Computed values

Compound  Symmetry  Case  Functional  Remark  Result
CsNdTe2  P6_3/mmc  -  DFT-HSE06  4f levels left out  calculated bandgap 1.9 eV
CsScO2  P6_3/mmc  -  r2SCAN+rVV10  -  rigidity modulus 57 GPa; elastic modulus 145 GPa
LuV30C30H  R-3  -  DFT-r2SCAN  -  net spin moment 0.0 Bohr magnetons per atom
Ti2VPbSnC2  P3m1  -  DFT-r2SCAN  -  volume per atom 16 Å³ per atom
Ta3Be2Si  Fddd  (011) surface  DFT-r2SCAN  -  vacuum work function 4.1 eV
beta-dirubidium oxalate  -  -  DFT-r2SCAN  -  calculated Eg (direct) 3.41 eV; calculated fundamental gap including spin–orbit effects 3.41 eV
GdBe2Ge2  I4/mmm  (105)-oriented surface  DFT-r2SCAN  -  surface energy γ 0.8 J/m^2
LiPrMo2O8  P2/c  -  r2SCANh  4f levels left out  calculated Eg (direct) 4.27 eV; calculated fundamental gap including spin–orbit effects 4.25 eV
Tm2GaSiSe4  P-3m1  neutral Se vacancy, Se-rich  DFT-r2SCAN  -  energy of formation 3.5 eV
ReCoP  Pnma  -  DFT-r2SCAN  -  calculated bandgap 0.0 eV
BaSrSb2O6  R3  -  G0W0@r2SCAN (with r2SCAN's spin-orbit coupling added)  -  calculated Eg^dir (G0W0+SOC) 3.08 eV; calculated minimum direct gap minus fundamental gap from G0W0 with spin-orbit coupling 0.95 eV
AgTh2Nb3O12  C2/c  -  DFT-HSE06  -  calculated bandgap 4.3 eV
Mo3(P2O7)2  P-1  -  DFT-r2SCAN  -  density ρ 3.91 g/cm3; decomposition energy (negative if stable) 104 meV/atom; cohesive energy (E_coh) 5.40 eV/atom
TlF3·H2O  C2/m  (100)-oriented surface  r2SCAN+rVV10  -  ionisation energy 8.8 eV
Ba2Ca2Sn3O10  Cmce  -  r2SCAN+rVV10  -  ΔEf -2.6 eV/atom
Pt3Cd7  I4/mmm  neutral Pt vacancy, Pt-rich  DFT-r2SCAN  -  energy of formation 0.9 eV